First-principles data

Calculations on a substitutional Sb dopant adjacent to Cl in an interstitial position (Sb(Si)–Cl(i)) in elemental silicon (charge 0, atom: Cl with 1 Si at 2.08 Å and 1 Sb at 2.69 Å, part of the defect) with r²SCAN ΔSCF (remark: such values missed their lab check, which had only other elements; one k-point can split like atoms by about 0.3 eV) yield a Cl 2p core-level binding energy shift relative to interstitial Cl in charge state +1 of -1.47 eV, an initial-state Cl 2p binding-energy shift with respect to the Cl interstitial with charge +1 of -1.51 eV and a core-hole screening contribution to the Cl 2p binding-energy shift with respect to the chlorine interstitial with charge +1 of 0.04 eV.